{"formula": "Cd4HgSTe4", "sg": "R3m", "case": "(11-20) surface, 6.8 Å film", "xc": "EV93", "electron affinity [eV]": 3.43}
{"formula": "Ba₂NiSi₃", "sg": "P6̄2m", "xc": "r²SCAN+SOC", "density of states within about 0.4 eV of the Fermi level [states/eV per atom]": 0.343}
{"formula": "La₂GaTe(001) slab", "sg": "Cmcm", "case": "13.1-Å-thick slab", "xc": "GGA-PBEsol", "calculated band gap [eV]": 0.00}
{"formula": "Sc₂Co₆B", "sg": "Fm3̄m", "xc": "PBEsol+DMFT", "largest lasting moment of a d shell in the paramagnet [μB]": 0.309, "largest instantaneous moment of a d shell [μB]": 1.441}
{"formula": "TaWMo₂(010) slab", "sg": "Immm", "case": "4.5-Å-thick slab", "xc": "r²SCAN+SOC", "surface energy [J/m2]": 3.06}
{"formula": "VCu₂(101̄0) slab", "sg": "P6/mmm", "case": "14.3-Å-thick slab", "xc": "HSE", "density of states within about 0.2 eV of the Fermi level [states/eV per atom]": 0.373}
{"formula": "Ge₂SnF₈", "sg": "C2/m", "case": "atomically thin sheet, N = 3 layers", "xc": "DFT-LDA", "calculated band gap [eV]": 3.27}
{"formula": "Y₂Rh₂Zn(100) slab", "sg": "C2/c", "case": "4.8-Å-thick slab", "xc": "r²SCAN", "calculated band gap [eV]": 0.00}
{"formula": "Au14ZnIn", "sg": "P4/mmm", "case": "neutral H interstitial, 32-atom cell", "xc": "vdW-DF-C09", "density of states within about 0.4 eV of the Fermi level [states/eV per atom]": 0.296}
{"formula": "Ni₆Ge₂Si", "sg": "P6̄2m", "xc": "GGA-PBEsol", "density of states within about 0.4 eV of the Fermi level [states/eV per atom]": 0.448}
{"formula": "Sc₄Pt₃Ga", "sg": "R3̄m", "xc": "optB86b-vdW", "density of states within about 0.4 eV of the Fermi level [states/eV per atom]": 0.660}
{"formula": "Rb₃BAs₂(110) slab", "sg": "C2/c", "case": "19.5-Å-thick slab", "xc": "r²SCAN", "ionization energy [eV]": 2.79}
{"formula": "BaAuNiF6", "sg": "C2", "xc": "vdW-DF-cx", "largest spin moment on one atom [μB]": 1.593}
{"formula": "Ca₃Zn₂Ga₉", "sg": "C2/m", "xc": "optB88-vdW", "density of states within about 0.4 eV of the Fermi level [states/eV per atom]": 0.333}
{"formula": "YGeS", "sg": "I4/mmm", "xc": "GGA-PBEsol", "volume [Å³/atom]": 20.2}
{"formula": "FeSn2", "sg": "Fmmm", "xc": "PBEsol+DMFT", "largest lasting moment of a d shell in the paramagnet [μB]": 1.431, "largest instantaneous moment of a d shell [μB]": 2.138}
{"formula": "Pd₂CuAl₃(112̄0) slab", "sg": "P3̄m1", "case": "8.5-Å-thick slab", "xc": "GGA-PBEsol", "density of states within about 0.2 eV of the Fermi level [states/eV per atom]": 0.370}
{"formula": "Ge₉Si₇", "sg": "P3m1", "case": "As_Ge (site 6 of 9), 1 of 27 replaced", "xc": "PET-OMat-S (machine-learned potential)", "substitution energy [eV]": 0.22}
{"formula": "Ti₅Si₃", "sg": "P6₃/mcm", "case": "Bi_Ti (8-fold site), 1 of 30 replaced", "xc": "r²SCAN+SOC", "density of states within about 0.4 eV of the Fermi level [states/eV per atom]": 0.687}
{"formula": "Mn₅Co₆Si", "sg": "Immm", "case": "neutral Si_Mn (site 1 of 3), 24-atom supercell, elemental reference states", "xc": "GGA-PBEsol", "defect formation energy [eV]": -1.54}
{"formula": "MoReS₄", "sg": "C2/m", "xc": "DFT-LDA", "remark": "doubtful: it includes the strain energy of another functional's geometry", "energy of formation [eV/atom]": -0.82}
{"formula": "Zr3MoRh2", "sg": "P-3m1", "case": "Pd substituting for Rh (site 1 of 3), 1 in 12", "xc": "TM", "density of states within about 0.4 eV of the Fermi level [states/eV per atom]": 0.599}
{"formula": "CaMg₂Cu₂", "case": "(010)-oriented film, thickness: approx. 9 Å, indexing: ordered cell, substitution: In for outermost Mg", "xc": "r²SCAN", "calculated band gap [eV]": 0.00}
{"formula": "Mg₃Sc₃Pd₂Au", "case": "(101̄0)-oriented film, thickness: approx. 12 Å, indexing: ordered cell, substitution: Cd for outermost Mg", "xc": "r²SCAN", "density of states within about 0.2 eV of the Fermi level [states/eV per atom]": 0.847}
{"formula": "Pt₃Al(311) slab", "sg": "Pm3̄m", "case": "5.8-Å-thick slab", "xc": "HSE", "remark": "doubtful: the cells may differ in a second way, such as a distortion that only some of them made, so their differences needn't come from the stated change", "work function [eV]": 5.16}
{"formula": "PdF₄", "sg": "Cmce", "xc": "rVV10", "density of states within about 0.2 eV of the Fermi level [states/eV per atom]": 0.709}
{"formula": "ScRhAu₂(100) slab", "sg": "I4/mmm", "case": "9.7-Å-thick slab", "xc": "r²SCAN", "mean distance to the nearest neighbour [Å]": 2.725, "distance between the film's outermost nuclei [Å]": 7.947, "shortest distance between two atoms [Å]": 2.563}
{"formula": "ZnMoF₆", "case": "Nb_Mo in a sheet, 1 of 4 replaced", "xc": "HISS", "electron affinity [eV]": 6.26}
{"formula": "CuIrS₂(112̄0) slab", "sg": "R3̄m", "case": "14.3-Å-thick slab", "xc": "GGA-PBEsol", "calculated smallest direct gap [eV]": 0.223}
{"formula": "Ta₆Ga₅", "sg": "P6₃/mmc", "case": "neutral Va_Ga (next to 8 Ta), 44-atom supercell", "xc": "r²SCAN", "density of states within about 0.4 eV of the Fermi level [states/eV per atom]": 0.415}
{"formula": "Sc3Pd12Sn", "sg": "P4/mmm", "xc": "GGA-PBEsol", "density of states within about 0.4 eV of the Fermi level [states/eV per atom]": 0.631}
{"formula": "LaAgAl₄Ge₂(101̄0) slab", "sg": "R3̄m", "case": "3.7-Å-thick slab", "xc": "GGA-PBEsol", "density of states within about 0.2 eV of the Fermi level [states/eV per atom]": 0.670}